Computed values

paraelectric SbSI [Pnma] was studied in r2SCAN+rVV10, where its average on-site IFC (Sb) equals 106 N/m, its average on-site IFC (S) equals 113 N/m and its average on-site IFC (I) equals 47 N/m.

SrMg₃SiN₄ [I4₁/a, No. 88] was studied in r²SCAN (remark: without LO-TO splitting), where its highest phonon wavenumber at q = 0 (without LO–TO splitting) equals 847 cm-1.

Within r2SCAN with spin–orbit coupling, chalcopyrite ZnSnN₂ (remark: The undoped crystal's own electrons and holes change the coefficient by 10 μV/K or more up to 10¹⁹ per cm³ at 600 K and up to 10²⁰ at 900 K, and the second set's often at heavier doping and lower temperature too. Those values, of which some even have their sign reversed, hang on the gap, and on giving electrons and holes the same relaxation time. r2SCAN usually makes a gap too narrow. HSE06 gives these bands a gap of 1.18 eV) is found to have a S (undoped, τ ∝ 1/DOS, 300 K) of -549 uV/K, a S (undoped, τ ∝ 1/DOS, 600 K) of -231 uV/K and a S (undoped, τ ∝ 1/DOS, 900 K) of -140 uV/K.

Within r2SCAN+U, NiPt(BO₃)₂ [R3̄, No. 148] (T = 600 K) is found to have a lattice thermal conductivity of 14 W/(m K), a lattice contribution to thermal conductivity in the isotopically pure limit of 14 W/(m K), a phonon thermal conductivity for a grain size of 100 nm of 8.7 W/(m K), a lattice contribution to the thermal diffusivity of 3.6 mm²/s, a ρc_v of 3.82 MJ/(m³ K) and a specific-heat-weighted anharmonic phonon linewidth in percent of frequency of 1.8.